{"compound": "Ag2CuTaTe4", "space_group": "P-42m", "system": "Zn substituting for Cu, 1 in 4", "method": "r²SCAN", "cell length a [angstrom]": 6.351, "unit-cell parameter c [angstrom]": 6.219, "avg. dopant–NN distance (4 neighbors) [angstrom]": 2.623, "relative change in volume per atom [%]": 1.635}
{"compound": "Hf3ZrN", "space_group": "Pm-3m, #221", "system": "neutral Zr-on-Hf antisite defect (ZrHf), 35-atom cell", "method": "PBEsol", "N(E) within ~0.4 eV of EF [states/eV per atom]": 0.807}
{"compound": "La4IrPdTe2", "space_group": "P2/m", "method": "PBEsol", "N(E) within ~0.4 eV of EF [states/eV per atom]": 0.609}
{"compound": "ordered PbSe0.4Te0.6", "space_group": "R-3m, #166", "system": "(11-20) surface, 6.7 Å film", "method": "PET-MAD-S 1.6 (machine-learned potential)", "surface energy σ [J/m²]": 0.5}